Calculated properties

## triclinic ordered In0.125Ga0.875P0.25As0.75 in P1, triclinic, neutral missing Ga atom (site 5 of 7), 32-atom cell, from the pure elements
GGA-PBEsol results
remark: doubtful
formation enthalpy: 3.54 eV

## Ir3Rh, thin (111)-oriented layer, about 9 Å thick, with Zr for the outermost Rh
TM results
remark: doubtful
density of states within about 0.2 eV of the Fermi energy: 0.899 states/eV per atom

## TaNbWCo9 in Amm2, neutral W-on-Co antisite (next to 8 Co, 2 Nb, 1 Ta and 1 W), 24-atom cell, from the pure elements
TM results
remark: doubtful: it includes the strain energy of another functional's geometry
formation enthalpy: 1.54 eV

## orthorhombic ordered Mg0.5Cd0.5S0.75Se0.25 in Cmmm, orthorhombic, neutral missing S atom (next to 2 Cd and 4 Mg), 32-atom cell, from the pure elements
HSE results
remark: doubtful: it includes the strain energy of another functional's geometry
formation enthalpy: 3.47 eV

## monoclinic YMo2W2Cu3O12 in C2/m, monoclinic
HSE results
volume per atom: 11.0 Å3/atom

## TiMo2NbSe8 in Pmm2, Cl substituting for Se (next to 1 Mo and 2 Ti), 1 in 16
rVV10 results
density of states within about 0.4 eV of the Fermi energy: 0.587 states/eV per atom

## CsNa2Li3Bi2 in P3m1
PET-MAD-S 1.6+D3(BJ) (machine-learned potential) results
incompressibility: 14 GPa

## orthorhombic V5Sn in Cmmm, orthorhombic
GGA-PBEsol results
E_f: -0.05 eV per atom

## monoclinic Rb2TcBr2I4 in C2/m, monoclinic, (110) surface, 12.3 Å film
HSE results
remark: doubtful: it includes the strain energy of another functional's geometry
surface energy per unit area: 0.04 J/m^2

## trigonal InSnSb in P3m1, trigonal, Ga substitutional on Sn, 25% Ga
HSEsol results
density of states within about 0.4 eV of the Fermi energy: 0.317 states/eV per atom

## Pd2NiTe4 in C2/m, (010) surface, 10.2 Å film
r²SCAN results
density of states within about 0.2 eV of the Fermi energy: 0.588 states/eV per atom

## hexagonal Ta2Nb4CN5 in P-6m2, hexagonal, neutral missing C atom, 48-atom cell
r2SCAN+rVV10+SOC results
density of states within about 0.4 eV of the Fermi energy: 0.225 states/eV per atom

## Zr2TiS3Se3, Sn substitutional on Zr (next to 3 S and 3 Se) in a sheet, 1 in 6
HSE results
electron affinity (EA): 5.59 eV

## hexagonal V3S4 in P63/m, hexagonal, P substitutional on S (4-fold site), 1 in 16
HSE results
density of states within about 0.4 eV of the Fermi energy: 0.277 states/eV per atom

## rhombohedral Rh3Ga2Al2 in R-3m, rhombohedral
PET-OMat-S (machine-learned potential) results
E_f: -0.77 eV per atom

## rhombohedral La2AuAl6Ge4 in R-3m, rhombohedral, (10-11) surface, 7.3 Å film
GAM results
E_vac − EF: 3.35 eV

## tetragonal MgRh2Zn2 in P4/mbm, tetragonal, (100) surface, 3.4 Å film
r2SCAN+SOC results
E_vac − EF: 4.30 eV

## D024 TiPt3 in P63/mmc, hexagonal, Cd substitutional on Ti (site 2 of 2), 1 in 8
r²SCAN results
unit-cell edge length a: 5.566 angstrom
c: 9.053 angstrom
avg. dopant–NN distance (12 neighbors): 2.818 angstrom
per-atom volume change ΔV/V0: 0.698 %

## orthorhombic Pd6NiIn5 in Immm, orthorhombic, (001) surface, 19.4 Å film
r2SCAN+rVV10 results
density of states within about 0.2 eV of the Fermi energy: 0.452 states/eV per atom

## Y2Ge3N4O3, (100) film, about 8 Å thick (on the ordered crystal's own axes), with As for the outermost N
HSE results
electron affinity (EA): 4.79 eV

## orthorhombic TiTa2Mo in Immm, orthorhombic, (010) surface, 6.9 Å film
PET-MAD-S 1.6 (machine-learned potential) results
surface energy per unit area: 2.64 J/m^2

## monoclinic TaNb2W8 in C2/m, monoclinic, (001) surface, 13.7 Å film
HSEsol results
remark: doubtful: it includes the strain energy of another functional's geometry
surface energy per unit area: 4.07 J/m^2

## WMoCr in P3m1, (11-20) surface, 6.5 Å film
HSE results
remark: doubtful
density of states within about 0.2 eV of the Fermi energy: 0.638 states/eV per atom

## tetragonal PdAgZn2 in P4/mmm, tetragonal, (110) surface, 8.0 Å film
v2-sregTM results
calculated electronic band gap: 0.00 eV